Computed values

hafnium tantalum selenide (HfTaSe₄) in P2/m, 2D slab, 1-layer; rev-vdW-DF2; cleavage energy Ecl: 0.4 J/m2
1T-SnSe₂, 2D slab, 2-layer stack; PET-MAD-S 1.6+D3(BJ) (machine-learned potential); cleavage energy Ecl: 0.3 J/m2
graphite (C) in P6₃/mmc, 2D slab, 2-layer stack; DFT-LDA; cleavage energy Ecl: 0.1 J/m2
ordered Mg₀.₅Zn₀.₅Cl₂ in C2/m, 2D slab, 2-layer stack; PET-OMAD-S+D3(BJ) (machine-learned potential); cleavage energy Ecl: 0.3 J/m2